We ran optB88-vdW on the (111) vacancy-ordered double perovskite cesium hexachlorohafnate surface (17.9 Å film) (remark: doubtful: it includes the strain energy of another functional's geometry) and found that its E_surf is 0.19 J m-2. When the (010) surface of MgSiSb2 (Pna21) (13.5 Å film) is calculated with PBE+D3(BJ), the E_surf is 0.56 J m-2. When the (10-10) surface of δ′-NbN (P63/mmc) (5.2 Å film) is calculated with r2SCAN+rVV10, the E_surf is 2.69 J m-2. When the (11-20) rhombohedral ordered GaP0.2As0.8 surface (R3m) (7.9 Å film) is calculated with PET-MAD-S 1.6 (machine-learned potential), the E_surf is 0.70 J m-2. When the (110) cubic Ru2FeSi surface (Fm-3m) (6.3 Å film) is calculated with DFT (PBEsol), the E_surf is 2.68 J m-2. When the (10-10) wurtzite gallium(III) arsenide surface (13.7 Å film) is calculated with RPBE+D3 (remark: doubtful: it includes the strain energy of another functional's geometry), the E_surf is 0.71 J m-2. Experiment gives GaAs (zinc-blende, F-43m) a surface energy of 0.86 J/m² ((110) face). We ran DFT (PBE) on the (100) tetragonal Al3As2Sb surface (I-4m2) (8.3 Å film) and found that its E_surf is 0.61 J m-2. When the (110) face-centered cubic tin surface (8.4 Å film) is calculated with DFT-LDA, the E_surf is 0.54 J m-2. When Sn (phase not stated) is measured, the mean surface energy is 0.68 J/m² (at melting point). We ran DFT (PBEsol) on the (11-20) surface of Co2GaAl2 (P3m1) (4.0 Å film) and found that its E_surf is 1.87 J m-2. We ran WC on the (010) facet of orthorhombic TiSi (titanium monosilicide) (Cmmm) (8.2 Å film) (remark: doubtful: it includes the strain energy of another functional's geometry) and found that its E_surf is 1.45 J m-2. We ran WC on the (110) surface of fcc Ca (Fm-3m) (9.6 Å film) (remark: doubtful: it includes the strain energy of another functional's geometry) and found that its E_surf is 0.59 J m-2. When the (100) monoclinic HfTi5N6 surface (C2/m) (19.4 Å film) is calculated with DFT (r2SCAN), the E_surf is 1.80 J m-2. When the (10-10) hcp magnesium metal surface (16.5 Å film) is calculated with PBE+D3(BJ) (remark: doubtful: it includes the strain energy of another functional's geometry), the E_surf is 0.86 J m-2. When Mg (P63/mmc) is measured, the mean surface energy is 0.79 J/m². We ran r2SCAN+D4 on the (11-20) rhombohedral ordered Mg0.5Cd0.5S surface (R3m) (8.1 Å film) (remark: doubtful: it includes the strain energy of another functional's geometry) and found that its E_surf is 0.63 J m-2. We ran DFT (PBEsol) on the (110) orthorhombic IrNi2Cu surface (Pmmm) (8.4 Å film) and found that its E_surf is 2.23 J m-2. We ran DFT (PBE) on the (11-20) trigonal Li2ZnSi3 surface (P3m1) (4.1 Å film) and found that its E_surf is 0.73 J m-2.